Simulation summary

Ca2MgIr2 [C2/c] was studied in r2SCAN, where its formation energy per atom equals -0.39 eV atom⁻¹.